tetragonal potassium azide / r2SCAN meta-GGA / bandgap shift for +1% in-plane strain 24 meV